Calculated properties

Calculations on TaSeS [P2/m, No. 10] with r²SCAN+rVV10 yield an average distance from the Ta site to its 6 nearest neighbors of 2.530 Å. With r²SCAN+rVV10, we obtain for MoOBr2I2 [C2/m, No. 12] a shortest I nearest-neighbour distance of 2.713 Å and a maximum first-shell I–neighbour separation r_max of 2.713 Å. With DFT-HSE06, we obtain for Rb3KH4 [Cmmm, No. 65] (remark: doubtful) a mh* (harmonic average over directions) of 1.002 m_0. Calculations on SrZn4 [I4/mmm, No. 139] with DFT-PBEsol yield a lowest zone-center optical phonon frequency (negative if imaginary) of 78.88 1/cm.